First-principles data

| crystal | system | functional | remark | ionization potential (IP) [eV] |
|---|---|---|---|---|
| ordered GeS0.25Se0.25Te0.5 | ultrathin sheet, isotropic in-plane strain of +3% | DFT (PBE) | doubtful | 4.77 |
| ordered TlCl0.5I0.5 | ultrathin sheet, isotropic in-plane strain of +6% | DFT (PBE) | doubtful | 5.57 |
| SnS2 | ultrathin sheet | r2SCAN meta-GGA | - | 7.12 |
| Bi2S3 | ultrathin sheet, ε = +6% along the shortest lattice translation, zero transverse strain | HSE06@PBE | - | 6.85 |
| Pt2SSe3 | sheet, +2.4% biaxial strain in its plane | DFT (PBEsol) | doubtful | 5.91 |
| ZrSSe | ultrathin sheet, at the lattice parameters of SnSSe | DFT (PBE) | - | 5.97 |
| WSSe | ultrathin sheet | DFT (PBEsol) | doubtful | 5.10 |
| CdPbO2 | ultrathin sheet, isotropic in-plane strain of -1% | HSE03 | doubtful | 4.58 |
| ZrSe2 | ultrathin sheet | DFT-LDA | - | 5.65 |
| MoSe2 | ultrathin sheet | SCAN | - | 5.55 |
| PbBrI | sheet | DFT (PBEsol) | doubtful | 6.50 |
| GeSb2Se4 | ultrathin sheet | DFT-LDA | doubtful | 4.92 |